{"formula": "Hf3S2Se3Te", "sg": "P3m1", "case": "(0001) in-plane biaxial strain of -0.8%", "xc": "r2SCAN+D3(BJ)", "volume [Å³/atom]": 24.8}